PBE0 gives Li₆SbAs in Amm2, #38 (remark: doubtful: it includes the strain energy of another functional's geometry) an energy of mixing from Li3Sb and Li3As in the P63/mmc structure of 10.52 meV/atom.